Computed values

transition-state theory on optB88-vdW//r2SCAN+rVV10 gives the reaction acetone → acetone* (bound by its C and its O) on amorphous HfO2 surface with an OH density of 6.7 nm⁻² (surface cell area 1.19 nm², p = 10 Pa) (remark: r2SCAN+rVV10 missed its lab check on sticking probabilities; one patch of a glass that a learned potential made; the product can fall back, so it assumes a further step that takes 1 s; with estimated vibrations) a log10 of the site-normalized net reaction rate in s⁻¹ at 150 °C, with competing channels neglected of -10.2, a log10 of the site-normalized net reaction rate in s⁻¹ at 250 °C, with competing channels neglected of -11.2, a log10 of the site-normalized net reaction rate in s⁻¹ at 350 °C, with competing channels neglected of -11.8 and a log10 of the site-normalized net reaction rate in s⁻¹ at 450 °C, with competing channels neglected of -12.3.